At the transition-state theory on HSE06-D3(BJ)//r²SCAN+rVV10 level, ZrCl4 adsorbed on a full inhibitor layer of aniline (bound by aniline + OH* → C6H6N* + H2O; 4.2 per nm²), less one molecule per cell, on a-HfO2 slab with 6.7 surface OH per nm² (at a gas pressure of 10 Pa, in a 1.19 nm² simulation cell) (remark: not checked against measurements; one patch of a glass that a learned potential made; with estimated vibrations) shows a log10 of the fractional coverage of physisorbed or chemisorbed intact molecules in equilibrium with the gas at 250 °C, not counting reactions of 0.0. According to transition-state theory on optB88-vdW//r²SCAN+rVV10, the reaction MoO2Cl2 → MoO2Cl* + Cl* at a full inhibitor layer of aniline (bound by aniline → C6H6N* + ½ H2; 3.4 per nm²), less one molecule per cell, on bare WC(0001) with W termination (at a gas pressure of 10 Pa, in a 0.88 nm² simulation cell) (remark: not checked against measurements; an upper limit; the layer has a lower form; with estimated vibrations) has a log10 of the reaction probability at 400 °C of 0.0.